Formula, Case, Method, Remark, Result
"O₃/hydroxylated bixbyite In₂O₃(111), bridging OH density 3.4 nm⁻²", "coverage 0.56 × 10¹⁴ cm⁻², molecular state", HSE06-D3//r2SCAN+rVV10, not checked against measurements, "electronic adsorption energy ΔE_ads, exothermic negative -0.33 eV"
Cl2 adsorbed on amorphous SiO2 with 4.1 Si-CH3 per nm², "coverage 0.69 per nm², intact", RPBE-D3//r2SCAN+rVV10, "not checked against measurements; one small patch, and a learned potential made the glass; at best metastable, as a reacted form is lower in r2SCAN+rVV10", "electronic adsorption energy ΔE_ads, exothermic negative -0.34 eV"
iPrOH adsorbed on β-Si3N4(0001) with 6.0 NH2 and 6.0 NH per nm², "coverage 0.67 × 10¹⁴ cm⁻², molecular state", RPBE-D3//r2SCAN+rVV10, not checked against measurements, "electronic adsorption energy ΔE_ads, exothermic negative -0.60 eV"
phenol adsorbed on a free monolayer of MoS2, "coverage 0.72 × 10¹⁴ cm⁻², molecular state", rev-vdW-DF2//r2SCAN+rVV10, not checked against measurements, "electronic adsorption energy ΔE_ads, exothermic negative -0.55 eV"
SiCl₄ on the bare GaSb(110) surface, "coverage 0.63 × 10¹⁴ cm⁻², molecular state", RPBE-D3//r2SCAN+rVV10, the same calculation in r2SCAN+rVV10 missed its lab check, "electronic adsorption energy ΔE_ads, exothermic negative -0.38 eV"
MoO₂Cl₂ adsorbed on Si(111)-(1×1)-Cl with monolayer Cl termination of the top Si atoms, "coverage 0.87 × 10¹⁴ cm⁻², molecular state", r2SCAN+rVV10, not checked against measurements, "electronic adsorption energy ΔE_ads, exothermic negative -0.31 eV"
GaEt3 adsorbed on bare monoclinic HfO2(-111), "coverage 0.76 × 10¹⁴ cm⁻², molecular state", ωB97M-V//r2SCAN+rVV10, not checked against measurements, "electronic adsorption energy ΔE_ads, exothermic negative -1.96 eV"
Mo((CH3)3CN)2(N(CH3)2)2 adsorbed on Mo(110) precovered with 14.3 Si per nm², cell cross-section 1.75 nm^2, RPBE//rev-vdW-DF2, the same calculation in rev-vdW-DF2 missed its lab check on clean surfaces; an adsorbed state may be short-lived, adsorbate binding energy (negative = attractive) 0.73 eV; adsorption energy penalty vs. the clean surface (positive = weaker binding) 1.16 eV